Calculated properties

triclinic CaSc2Zr3N6 in P-1, triclinic, neutral H interstitial, 36-atom host supercell, chemical potentials taken from the elemental phases by hybrid DFT (HSE06) (remark: doubtful: it includes the strain energy of another functional's geometry) => ΔE_f 1.06 eV
triclinic La8AuZn2 in P-1, triclinic, neutral Zn vacancy defect, 33-atom host supercell, chemical potentials taken from the elemental phases by DFT-PBEsol => ΔE_f 1.02 eV
tetragonal Hf2Co6B in P4/mmm, tetragonal, neutral B vacancy defect, 36-atom host supercell, chemical potentials taken from the elemental phases by DFT-PBEsol => ΔE_f 1.43 eV
rhombohedral Cd2Zn3Se5 in R3m, rhombohedral, neutral Se vacancy defect (site 2 of 5), 40-atom host supercell, chemical potentials taken from the elemental phases by DFT (r2SCAN) => ΔE_f 3.94 eV
hexagonal HfNiAl in P-62m, hexagonal, neutral Ni vacancy defect (9-fold site), 27-atom host supercell, chemical potentials taken from the elemental phases by DFT (r2SCAN) => ΔE_f 2.55 eV
monoclinic MgCd2Zn2O5 in Cm, monoclinic, neutral Mg self-interstitial, 30-atom host supercell, chemical potentials taken from the elemental phases by DFT-PBEsol => ΔE_f -0.18 eV
trigonal Y3NiIn3Si2 in P31m, trigonal, neutral Si self-interstitial, 27-atom host supercell, chemical potentials taken from the elemental phases by DFT (LDA) (remark: doubtful: it includes the strain energy of another functional's geometry) => ΔE_f 1.66 eV
trigonal PdZn2F6 in P-31m, trigonal, neutral Xe interstitial, 27-atom host supercell, chemical potentials taken from the elemental phases by SG4 (remark: doubtful: it includes the strain energy of another functional's geometry) => ΔE_f 2.91 eV
tetragonal Fe2Pt9Zn in P4/mmm, tetragonal, neutral Pt vacancy defect (site 1 of 4), 48-atom host supercell, chemical potentials taken from the elemental phases by DFT-PBEsol => ΔE_f 1.44 eV
triclinic SrBiBS4 in P-1, triclinic, neutral Sr vacancy defect, 28-atom host supercell, chemical potentials taken from the elemental phases by r2SCAN+rVV10 (remark: doubtful: it includes the strain energy of another functional's geometry) => ΔE_f 6.75 eV
Pt5AgZn4 in P4/mmm, neutral Ag-on-Pt antisite (site 3 of 3), 40-atom cell, from the pure elements by DFT (r2SCAN) => ΔE_f 0.35 eV
tetragonal CoAl2 in P4/mmm, tetragonal, neutral Al vacancy defect, 24-atom simulation cell, Al-rich chemical potentials by BEEF-vdW => ΔE_f 2.09 eV
SrIrGe3 in I4mm, neutral Ir vacancy, 25-atom cell, from the pure elements by r2SCAN+SOC (remark: doubtful: it includes the strain energy of another functional's geometry) => ΔE_f 2.29 eV
Hf5MoN6 in P-6m2, neutral N vacancy (site 2 of 3), 48-atom cell, from the pure elements by DFT-PBEsol => ΔE_f 3.61 eV
B2 CaPd, neutral Ca vacancy defect, 32-atom simulation cell, Ca-rich chemical potentials by hybrid DFT (HSE06) (remark: doubtful: it includes the strain energy of another functional's geometry) => ΔE_f 2.47 eV
MgTiIrRh in F-43m, neutral Rh-on-Mg antisite, 32-atom cell, from the pure elements by hybrid DFT (HSE06) (remark: doubtful: it includes the strain energy of another functional's geometry) => ΔE_f 2.64 eV
cubic MgHfPtPd in F-43m, cubic, neutral Pt-on-Hf antisite defect, 32-atom host supercell, chemical potentials taken from the elemental phases by mBEEF (remark: doubtful: it includes the strain energy of another functional's geometry) => ΔE_f 1.72 eV
orthorhombic Si7C5Ge2 in Imm2, orthorhombic, neutral Si vacancy defect (site 3 of 4), 28-atom host supercell, chemical potentials taken from the elemental phases by hybrid DFT (HSE06) (remark: doubtful: it includes the strain energy of another functional's geometry) => ΔE_f 0.76 eV
Ir3Rh in C2/m, neutral Ir vacancy (site 3 of 3), 32-atom cell, Ir-rich by DFT-PBEsol => ΔE_f 2.14 eV
tetragonal NbPd12Sn3 in P4/mmm, tetragonal, neutral Sn-on-Pd antisite defect (site 2 of 5), 32-atom host supercell, chemical potentials taken from the elemental phases by OFR2 (remark: doubtful: it includes the strain energy of another functional's geometry) => ΔE_f 2.05 eV
hexagonal SrPt4B in P6/mmm, hexagonal, neutral Pt vacancy defect (6-fold site), 36-atom host supercell, chemical potentials taken from the elemental phases by r2SCAN+SOC => ΔE_f 0.69 eV
tetragonal HfZrCu2Sn4 in P4mm, tetragonal, neutral Cu self-interstitial, 32-atom host supercell, chemical potentials taken from the elemental phases by PET-OMAD-S (machine-learned potential) => ΔE_f 0.99 eV
tetragonal Ca2Pt3NiSi4 in P-4m2, tetragonal, neutral Si vacancy defect (site 2 of 3), 30-atom host supercell, chemical potentials taken from the elemental phases by MS0 (remark: doubtful: it includes the strain energy of another functional's geometry) => ΔE_f 1.42 eV
MgSc2Hf in R-3m, neutral Mg vacancy, 36-atom cell, from the pure elements by r2SCAN+rVV10 => ΔE_f 1.73 eV
Zn2InAl3O8 in R-3m, neutral O vacancy (next to 3 Al and 1 Zn), 28-atom cell, from the pure elements by DFT (LDA) (remark: doubtful: it includes the strain energy of another functional's geometry) => ΔE_f 7.03 eV
rhombohedral Mo3Se3I in R-3, rhombohedral, neutral Mo vacancy defect, 28-atom host supercell, chemical potentials taken from the elemental phases by r2SCAN+SOC (remark: doubtful: it includes the strain energy of another functional's geometry) => ΔE_f 2.14 eV
tetragonal Mg3Pd4Al in I4/mmm, tetragonal, neutral Mg vacancy defect (14-fold site), 32-atom host supercell, chemical potentials taken from the elemental phases by MACE-MPA-0 (machine-learned potential) => ΔE_f 2.06 eV
orthorhombic BaCaMnTe3 in Cmcm, orthorhombic, neutral Mn-on-Te antisite defect (6-fold site), 36-atom host supercell, chemical potentials taken from the elemental phases by DFT (LDA) (remark: not the ground state; doubtful: it includes the strain energy of another functional's geometry) => ΔE_f 7.04 eV
trigonal LaAl2Si2 in P-3m1, trigonal, neutral N interstitial, 45-atom host supercell, chemical potentials taken from the elemental phases by r2SCAN+SOC (remark: doubtful: it includes the strain energy of another functional's geometry) => ΔE_f -0.91 eV
tetragonal Rh2ZnIn2 in P4/mbm, tetragonal, neutral Zn-on-In antisite defect, 30-atom host supercell, chemical potentials taken from the elemental phases by hybrid DFT (HSE06) (remark: doubtful: it includes the strain energy of another functional's geometry) => ΔE_f 0.26 eV
VNi2Al in P4/mmm, neutral V vacancy, 32-atom cell, from the pure elements by DFT (r2SCAN) => ΔE_f 2.30 eV
Zr3Ta3Al2C4 in P3m1, neutral Zr vacancy (site 3 of 3), 36-atom cell, from the pure elements by hybrid DFT (HSE06) (remark: doubtful: it includes the strain energy of another functional's geometry) => ΔE_f 6.36 eV